At the HSE03 level, Sb (R$\bar{3}$m) shows an electronic DOS in a window of about ±0.2 eV centered on the Fermi energy of 0.142 states/eV per atom.